Simulation summary

Q: What does DFT-r2SCAN give for the (001) ZrP2O7 surface (space group Pnnm) (8.2 Å film)?
A: The IP is 7.53 eV.

Task: estimate the r2SCAN+SOC result for the (100) HgCs2ClBr3 surface (space group Immm) (13.6 Å film).
Answer: IP 5.48 eV

Task: estimate the DFT-PBEsol result for the (11-20) surface of Cs2PbF6 (space group P-3m1) (12.8 Å film).
Answer: IP 8.12 eV

Q: What does DFT-PBEsol give for a nanosheet of InSbSeTe2 (remark: doubtful)?
A: The IP is 5.36 eV.

Task: estimate the DFT-HSE06 result for the (001) GaNaAs surface (space group C2/m) (21.3 Å film).
Answer: IP 3.04 eV

Q: What does SG4 give for the (010) surface of CsKC2 (space group Pnma) (14.6 Å film)?
A: The IP is 3.19 eV.

Q: What does HSEsol give for the (11-20) InCdSbSe surface (space group R3m) (13.4 Å film)?
A: The IP is 5.33 eV.

Task: estimate the DFT-PBEsol result for the (010) K3F2Br surface (space group Immm) (13.1 Å film).
Answer: IP 5.07 eV

Task: estimate the optB88-vdW result for a nanosheet of HfAg2Cl6 (space group P-31m) (2 layers).
Answer: IP 7.16 eV

Q: What does DFT-PBEsol give for the (110) ordered TlBr0.8I0.2 surface (space group I4/mmm) (13.3 Å film)?
A: The IP is 5.07 eV.

Task: estimate the DFT-HSE06 result for the (001) surface of YS2 (space group P21/c) (11.6 Å film).
Answer: IP 5.89 eV

Task: estimate the HSE06+D3 result for a nanosheet of Pt3VS4Se4 (space group Pm) (2 layers) (remark: doubtful).
Answer: IP 6.07 eV